Computed values

## WMoSe₄ in P6̄m2, carriers: holes
HSE06 with spin-orbit coupling where it matters, at 300 K results
m*_DOS,h (HSE06): 0.75 m_e

## Nb2Pb2Te in P4/nmm
r2SCAN+rVV10 results
mean atomic volume: 25.3 Å3/atom

## MgBeTi2V2O8 in C2221, gap: HSE06, wavelength: 589, thickness: 30
r2SCAN+U with independent particles and HSE06's gap, at long wavelengths results
n(0) (IPA): 2.46
long-wavelength birefringence in the independent-particle approximation: 0.094

## Cu₂Ta₃NbO₁₁ in Cc
r2SCAN+U results
formation energy per atom: -2.67 eV per atom